DFT results

ion-pair production in the gas phase (e + SO2Br → SOBr⁺ + O⁻ + e) | ωB97M-V//ωB97X-D3(BJ) (remark: not checked against measurements) | thermochemical threshold at 0 K 11.60 eV
gas-phase dissociative ionization e⁻ + MoO2(acac)2 → MoO(acac)2⁺ + O + 2 e⁻, acac: acetylacetonato | ωB97M-V//ωB97X-D3(BJ) (remark: not checked against measurements) | thermochemical threshold at 0 K 10.69 eV
NbBr4⁻ + Br dissociation channel of electron attachment to an isolated NbBr5 molecule | r²SCAN-D4//ωB97X-D3(BJ) (remark: not checked against measurements) | thermochemical threshold at 0 K -0.22 eV
gas-phase dissociative electron attachment e⁻ + BMe(OH) → BMe + OH⁻ | PBE0-D3(BJ)//ωB97X-D3(BJ) (remark: not checked against measurements) | thermochemical threshold at 0 K 3.79 eV
appearance of F⁺ from gaseous SnFI2 under electron impact (co-products: SnI2 + 2 e⁻) | CCSD(T)//ωB97X-D3(BJ) (remark: not checked against measurements) | thermochemical threshold at 0 K 20.49 eV
the gas-phase dissociative ionization e⁻ + MoS → Mo⁺ + S + 2 e⁻ | r²SCAN-D4//ωB97X-D3(BJ) (remark: not checked against measurements) | thermochemical threshold at 0 K 11.30 eV
gas-phase dissociative ionization e⁻ + SiH(OMe) → Si(OMe)⁺ + H + 2 e⁻ | CCSD(T)//ωB97X-D3(BJ) (remark: not checked against measurements) | thermochemical threshold at 0 K 9.39 eV
gas-phase dissociative ionization e⁻ + InEtCl → InCl + C2H5⁺ + 2 e⁻ | B2GP-PLYP-D3(BJ)//ωB97X-D3(BJ) (remark: not checked against measurements) | thermochemical threshold at 0 K 8.47 eV
reaction SiCl2I(g) + e⁻ → SiClI(g) + Cl⁻(g) | CCSD(T)//ωB97X-D3(BJ) (remark: not checked against measurements) | thermochemical threshold at 0 K -0.68 eV
appearance of F⁺ from gaseous OsO3F2 under electron impact (co-products: OsO3F + 2 e⁻) | r²SCAN-D4//ωB97X-D3(BJ) (remark: not checked against measurements) | thermochemical threshold at 0 K 20.91 eV
gas-phase ion-pair formation e⁻ + ZnEt(iBu) → Zn(iBu)⁺ + C2H5⁻ + e⁻ | r²SCAN-D4//ωB97X-D3(BJ) (remark: not checked against measurements) | thermochemical threshold at 0 K 9.85 eV
CoF⁻ + H dissociation channel of electron attachment to an isolated CoHF molecule | r²SCAN-D4//ωB97X-D3(BJ) (remark: not checked against measurements) | thermochemical threshold at 0 K 1.32 eV
gas-phase dissociative ionization e⁻ + SiH3(nPr) → SiH2(nPr) + H⁺ + 2 e⁻ | PBE0-D3(BJ)//ωB97X-D3(BJ) (remark: not checked against measurements) | thermochemical threshold at 0 K 17.36 eV
the gas-phase dissociative electron attachment e⁻ + RuH(CO)2 → Ru(CO)2⁻ + H | PBE0-D3(BJ)//ωB97X-D3(BJ) (remark: not checked against measurements) | thermochemical threshold at 0 K 1.27 eV
reaction As(OH)2(g) + e⁻ → As(OH)⁺(g) + OH(g) + 2e⁻ | B2GP-PLYP-D3(BJ)//ωB97X-D3(BJ) (remark: not checked against measurements) | thermochemical threshold at 0 K 11.87 eV
the gas-phase dissociative ionization e⁻ + InCl3(PH3) → InCl2(PH3) + Cl⁺ + 2 e⁻ | PBE0-D3(BJ)//ωB97X-D3(BJ) (remark: not checked against measurements) | thermochemical threshold at 0 K 16.82 eV